Computed values

PbMgIn$_{2}$I$_{6}$ (R3, no. 146) was studied in r²SCAN+rVV10, where its electrons per atom (filled shells, I 5p) equals 5.4 and its band centre from the valence band top (filled shells, I 5p) equals -1.89 eV. Within DFT (r2SCAN), Hf$_{4}$Rh$_{5}$Ir (C2/m, no. 12) is found to have an electrons per atom (filled shells, Hf 5d) of 2.8, a band centre from the Fermi level (filled shells, Hf 5d) of -3.29 eV, an electrons per atom (filled shells, Rh 4d) of 8.3, a band centre from the Fermi level (filled shells, Rh 4d) of -2.99 eV, an electrons per atom (filled shells, Ir 5d) of 8.0 and a band centre from the Fermi level (filled shells, Ir 5d) of -3.18 eV. Within r²SCAN+U, UNpO5 (C2/c) is found to have an electrons per atom (filled shells, U 6d) of 1.5, a band centre from the valence band top (filled shells, U 6d) of -4.15 eV, an electrons per atom (filled shells, U 5f) of 2.6, a band centre from the valence band top (filled shells, U 5f) of -1.70 eV, an electrons per atom (filled shells, Np 6d) of 1.5 and a band centre from the valence band top (filled shells, Np 6d) of -4.35 eV. FeNi$_{5}$ (Cmmm, no. 65) was studied in DFT (r2SCAN), where its electrons per atom (filled shells, Fe 3d) equals 6.6, its band centre from the Fermi level (filled shells, Fe 3d) equals -3.68 eV, its electrons per atom (filled shells, Ni 3d) equals 8.8 and its band centre from the Fermi level (filled shells, Ni 3d) equals -2.40 eV. Within r²SCAN+U, La$_{4}$FeO$_{8}$ (Cmmm, no. 65) is found to have an electrons per atom (filled shells, La 5d) of 1.1, a band centre from the valence band top (filled shells, La 5d) of -2.31 eV, an electrons per atom (filled shells, La 4f) of 0.2, a band centre from the valence band top (filled shells, La 4f) of -1.48 eV, an electrons per atom (filled shells, Fe 3d) of 5.6 and a band centre from the valence band top (filled shells, Fe 3d) of -5.23 eV. Within r²SCAN+rVV10, La$_{6}$BiAs$_{3}$P$_{2}$ (C2/m, no. 12) is found to have an electrons per atom (filled shells, La 5d) of 1.9, an electrons per atom (filled shells, La 4f) of 0.2, a band centre from the Fermi level (filled shells, La 4f) of -1.25 eV, an electrons per atom (filled shells, Bi 6s) of 1.6, a band centre from the Fermi level (filled shells, Bi 6s) of -10.00 eV and an electrons per atom (filled shells, Bi 6p) of 3.7. Within DFT (r2SCAN), Sr$_{2}$PtCuIn$_{4}$ (Amm2, no. 38) is found to have an electrons per atom (filled shells, In 5p) of 2.4 and a band centre from the Fermi level (filled shells, In 5p) of -2.58 eV. CrAu$_{3}$ (I4/mmm, no. 139) was studied in DFT (r2SCAN), where its electrons per atom (filled shells, Cr 3d) equals 5.0, its band centre from the Fermi level (filled shells, Cr 3d) equals -1.60 eV, its electrons per atom (filled shells, Au 5d) equals 9.7 and its band centre from the Fermi level (filled shells, Au 5d) equals -4.71 eV. Ti6Al2O (P-3m1) was studied in DFT (r2SCAN), where its electrons per atom (filled shells, Ti 3d) equals 2.9, its band centre from the Fermi level (filled shells, Ti 3d) equals -1.33 eV, its electrons per atom (filled shells, Al 3p) equals 2.6, its band centre from the Fermi level (filled shells, Al 3p) equals -2.39 eV, its electrons per atom (filled shells, O 2p) equals 4.9 and its band centre from the Fermi level (filled shells, O 2p) equals -7.46 eV. Within DFT (r2SCAN), NiRh$_{3}$Ga$_{2}$ (P4/mmm, no. 123) is found to have an electrons per atom (filled shells, Ni 3d) of 8.6, a band centre from the Fermi level (filled shells, Ni 3d) of -2.27 eV, an electrons per atom (filled shells, Rh 4d) of 8.4, a band centre from the Fermi level (filled shells, Rh 4d) of -2.89 eV, an electrons per atom (filled shells, Ga 4s) of 1.0 and a band centre from the Fermi level (filled shells, Ga 4s) of -7.90 eV. Ag$_{3}$TeI (R3, no. 146) was studied in r²SCAN+rVV10, where its electrons per atom (filled shells, I 5p) equals 5.4 and its band centre from the valence band top (filled shells, I 5p) equals -2.84 eV. PdGe$_{13}$Si$_{17}$P (P1, no. 1) was studied in DFT (r2SCAN), where its electrons per atom (filled shells, Si 3p) equals 2.7, its band centre from the Fermi level (filled shells, Si 3p) equals -4.09 eV, its electrons per atom (filled shells, P 3p) equals 3.6 and its band centre from the Fermi level (filled shells, P 3p) equals -4.28 eV.